DFT results

Cu2HgI3Br (Cm)
functional: r²SCAN+rVV10 shifted to the HSE06 gap
refractive index at 589 nm (at 26° from a): 2.53
refractive index at 589 nm (at 59° from c): 2.74
refractive index at 589 nm (along b): 2.79

Na6BaO4 (P42/nmc)
functional: r2SCAN
energy above hull: 32 meV/atom
cohesive energy: 3.38 eV/atom
density: 3.12 g/cm³

Cl₇Ge₂Tl₃ (I4/mmm)
functional: r²SCAN+rVV10
volume: 28.6 Å³ per atom

Cs₃F₇Np (Cm)
functional: r²SCAN+U
formation energy: -3.48 eV per atom

CrPo2 (Pnnm)
functional: r²SCAN+rVV10
states at Fermi level with spin-orbit coupling: 0.56 per eV per atom

Co₃SiZr₂ (P6₃/mmc)
functional: r2SCAN
permittivity at 633 nm (ε1): -3.1
permittivity at 633 nm (ε2): 24

Nb₄Ni₆Ta₃ (R-3m)
functional: r2SCAN
formation energy: -0.24 eV per atom

Au₂Mg₃Y (Pmc2₁)
functional: r2SCAN
unscreened plasma energy of free electrons: 4.19 eV
least unscreened plasma energy over polarisations: 3.46 eV
lowest plasmon: 10.72 eV
plasmonic quality −ε1/ε2 at 633 nm: 0.65
sunlight absorbed by an opaque piece: 29 %
daylight through a 10 nm film: 25 %

Rb3ErY2Se6 (C2/m)
functional: r²SCAN+rVV10
distance to the next valence band: 0.00 eV

Ge₄Se₆Si (Cc)
functional: r²SCAN+rVV10
electron mass (at 2° from [10−1]): 1.0 m_e
electron mass (at 16° from [101]): 3.0 m_e
electron mass (along b): 5.5 m_e

Pt₇Si₂Zn (I4/mmm)
functional: r2SCAN
permittivity at 633 nm (ε1): -5.4
permittivity at 633 nm (ε2): 28

Cl₆Cs₂Th (P-3m1)
functional: r²SCAN+rVV10
mean Bader basin volume (Cs): 37.6 Å³
mean Bader basin volume (Th): 19.9 Å³
mean Bader basin volume (Cl): 33.2 Å³

BaRh₂Zn (R3m)
functional: r2SCAN
volume: 23.3 Å³ per atom

C₂₀H₆F₈N₆O₆ (P-1)
functional: r²SCAN+rVV10
energy above hull: 334 meV/atom
cohesive energy: 5.31 eV/atom
density: 1.98 g/cm³

Mg7Ga3 (C2/m)
functional: r2SCAN
mean Bader charge (Mg): 1.32 e
mean Bader charge (Ga): -3.08 e

CaF₄Zn (I4₁/amd)
functional: r2SCAN
electron density of states mass: 0.64 m_e
effective density of conduction states at 300 K: 1.3e+19 per cm³
distance to the next conduction band: 3.29 eV
hole mass: 5.5 m_e
hole density of states mass: 16 m_e
effective density of valence states at 300 K: 1.6e+21 per cm³

RhPdZn6 (P4/mmm)
functional: r2SCAN
states at the Fermi level per eV per atom of its element (Rh 4d): 0.59
states at the Fermi level per eV per atom of its element (Pd 4d): 0.19
states at the Fermi level per eV per atom of its element (Zn 3d): 0.010

C₁₆H₂₆Cu₂N₄O₁₂ (P-1)
functional: r²SCAN+rVV10
mean Bader charge (N): -0.72 e
mean Bader charge (H): 0.25 e
mean Bader charge (Cu): 1.19 e
mean Bader charge (C): 0.55 e
mean Bader charge (O): -1.23 e

Pd₄ScSn₂Y (R-3m)
functional: r2SCAN
colour CIELAB (L*): 72
colour CIELAB (a*): 4
colour CIELAB (b*): 14
colour CIELAB (C*): 14

AuCuZr₄ (P4/mmm)
functional: r2SCAN
absorption of a small sphere in water (400 to 700 nm): 13 μm²/μm³
absorption of a small sphere in water (700 to 1350 nm): 4.5 μm²/μm³

La2Pt8Sb (Amm2)
functional: r2SCAN
shear modulus: 41.7 GPa
Young's modulus: 115 GPa
Poisson ratio: 0.38
density: 14.9 g/cm³
hydrostatic bulk modulus: 156 GPa
universal anisotropy index: 1.0

Pt₃Ti₂Zn (C2/m)
functional: r2SCAN
log moment slope with log volume: 0.87
hydrostatic bulk modulus: 209 GPa

Cl₇Cu₂K₂ (P-1)
functional: HSE06
sizes of the largest moments within atomic spheres (Cu): 0.43 μB

F₇KMn₂Rb₂ (I4/mmm)
functional: r²SCAN+U
volume: 16.5 Å³ per atom

Li4Pt (I4/m)
functional: r2SCAN
plasma frequency: 4.94 eV
rms Fermi velocity: 7.40 ×10⁵ m/s
resistivity times mean free path: 15.7 ×10⁻¹⁶ Ω m²
lowest plasma frequency: 4.63 eV
highest plasma frequency: 5.09 eV
resistivity times mean free path along best axis: 14.7 ×10⁻¹⁶ Ω m²

Ti3W (Cmcm)
functional: r2SCAN
states at Fermi level with spin-orbit coupling: 1.41 per eV per atom
cohesive energy with spin-orbit coupling: 5.30 eV/atom

CoMn₂Rh₉ (P4/mmm)
functional: r2SCAN
electrons per atom (filled shells, Mn 3d): 5.5
band centre from the Fermi level (filled shells, Mn 3d): -2.90 eV
electrons per atom (filled shells, Co 3d): 7.5
band centre from the Fermi level (filled shells, Co 3d): -3.05 eV
electrons per atom (filled shells, Rh 4d): 8.3
band centre from the Fermi level (filled shells, Rh 4d): -2.91 eV

Al₃C₃Mo₄Sc₂ (Cmcm)
functional: r2SCAN
elastic constant (C44): 95.9 GPa
elastic constant (C55): 96.7 GPa
elastic constant (C66): 114 GPa

Ag₈Ba₃In₃ (C2/m)
functional: r2SCAN
shear modulus: 15.8 GPa
Young's modulus: 42.7 GPa
Poisson ratio: 0.35
density: 7.41 g/cm³
hydrostatic bulk modulus: 46.1 GPa
universal anisotropy index: 0.62

AuLa₃Rh (Cmcm)
functional: r2SCAN
states at Fermi level with spin-orbit coupling: 0.85 per eV per atom

V2PtN (R-3m)
functional: r2SCAN
width of hyperbolic range: 0.00 eV
mean interband ε2 from 800 to 2500 nm: 45

HfIrMoTa (F-43m)
functional: r2SCAN
formation energy: -0.61 eV per atom